Calculations on fcc Cu Σ9 (221)[1-10] symmetrical tilt grain boundary with Pd impurity (Cu substitutional site, 0.5 Å off the boundary plane, 1 solute/0.77 nm²) with r2SCAN (remark: this method missed its lab check) yield a segregation energy from substitutional solution in bulk copper (negative when the solute is bound) of 0.07 eV.